surface decomposition of HCO* to CO* + H* on the Si termination of TaSi₂(101̄2) by r2SCAN+rVV10//rev-vdW-DF2 (remark: the same calculation in rev-vdW-DF2 missed its lab check; the surface itself rearranges) -> activation energy (Ea) relative to the adsorbed reactant state 0.92 eV
amorphous Al₂O₃ surface bearing 7.2 OH groups per nm², dicarbonyl(methylcyclopentadienyl)(nitrosyl)molybdenum adsorbed on a full inhibitor layer of aniline (bound by aniline + OH* → C6H6N* + H2O; 4.5 per nm²), less one molecule per cell,, 1.11 nm² cell by ωB97M-V//r2SCAN+rVV10 (remark: not checked against measurements; one patch of a glass that a learned potential made; the slab has a lower form) -> energy of molecular adsorption, with negative values meaning bound -0.71 eV
F-43m InAs containing 5.6×10²⁰ cm⁻³ of Si_In defects (3.12% of In sites), periodic array of neutral dopants, at the undoped r2SCAN+rVV10 lattice, no spin-orbit coupling by HSE06 on r2SCAN geometries (remark: this method missed its lab check; the Fermi level is uncertain; the sampled k-points may miss some valleys) -> Fermi level position above the VBM 1.668 eV, shift of the absorption edge to higher energy 1.395 eV
otherwise H-covered Si(111), reaction AsH3(g) → AsH2* + H* (dissociative adsorption) at two neighbouring top atoms (bare Si and bare Si), 1.15 nm² cell by rev-vdW-DF2//r2SCAN+rVV10 (remark: r2SCAN+rVV10 missed its lab check on barriers; a barrierless path may exist) -> activation energy from the adsorbed state 0.01 eV, apparent barrier referenced to separated reactants -0.83 eV, reverse activation energy 1.92 eV
oxygen-deficient antipolar Pbca HfO₂ with cation fractions of 12.5% La and 6.25% Ce compensated by vacancies at 3.12% of the oxygen positions, stress-free, one quasi-random Hf26La4Ce2O62 cell by HSE06 on r2SCAN+rVV10 geometries (remark: not checked against measurements; the polar phase is strongly distorted) -> shift of the highest occupied level from its position in the polar Pca2_1 phase, using anion alignment -0.13 eV, conduction band minimum relative to that of the polar Pca21 phase (aligned at the anions) 0.33 eV
interstitial C at the coincidence interface of tetragonal MoSi2(110) with Ta-terminated WC-type TaN(0001), one solute atom per 0.71 nm², matched at 4:9 surface cells, rotated by 0.1°, TaN strained by 2.8% and 2.5% by PBEsol (remark: not checked against measurements; an idealized interface, with no sites tried inside the TaN) -> energy of the solute at its most stable segregation site minus that at an interstitial site in bulk MoSi₂ -3.98 eV
RuAl (CsCl prototype), Σ5 (310)[001] symmetric tilt GB, Si on Al site, substituting on the most open Al site, one solute atom per 0.84 nm² by r2SCAN (remark: not checked against measurements) -> impurity segregation energy with respect to a substitutional lattice site in bulk RuAl (negative if bound) 0.63 eV
clean Rh(111) surface, Si atom (in C4H13NSi2; bonded to N and 3 C) of reacted SiMe3(NHSiMe3) (split into C4H13NSi2 (on Rh) and 2 × CH3 (on Rh)), coverage 1.01 per nm² by r2SCAN ΔSCF on r2SCAN+rVV10 geometries (remark: not checked against measurements; other products may be lower; the hole is probably overscreened in this small cell) -> core-level Si 2p3/2 binding-energy shift (relative to Si bonded to N and 3 C in gaseous SiMe3(NHSiMe3), after adding the adsorbate-free surface's work function) 0.18 eV, final-state (screening) part of the Si 2p3/2 shift (relative to Si bonded to N and 3 C in gaseous SiMe3(NHSiMe3), after adding the adsorbate-free surface's work function) -1.71 eV
the reaction Al(C2H5)3F* → Al(C2H5)2F* + C2H5* on Al-terminated Al3Ta(110) by rev-vdW-DF2 (remark: this method missed its lab check) -> activation energy (Ea) relative to the adsorbed reactant state 0.53 eV
amorphous Hf0.5Zr0.5O2 on amorphous SiO2, O atom (bonded to 1 Si at 1.65 Å, 1 Zr at 2.25 Å and 1 Hf at 2.35 Å; 0.9 Å into the amorphous Hf0.5Zr0.5O2 from the interface) in a stack by HSE06 ΔSCF (remark: atoms' shifts narrowly missed their lab check; one small model of the interface) -> O 1s core-level shift with respect to the mean binding energy in the a-Hf₀.₅Zr₀.₅O₂ interior 0.91 eV
amorphous InGaZnO4 of low density (5.53 g/cm³), O atom (bonded to 4 In at 2.05 to 2.27 Å), defect-free, quenched sample 5 by HSE06 on r2SCAN geometries (remark: such values missed their lab check; a learned potential made the glass) -> ¹⁷O quadrupolar coupling constant C_Q 1.75 MHz
Ti at the coincidence interface of Cu(111) with Ti(0001), one solute atom per 0.66 nm², matched at 4:3 surface cells, rotated by 30°, Ti strained by -0.6% and -0.6% by r2SCAN (remark: not checked against measurements; an idealized interface, with no sites tried inside the Ti; the conductor would break within itself first) -> surface segregation energy of the solute at the Ti fracture surface relative to a substitutional site in bulk Cu (negative = favorable) 0.66 eV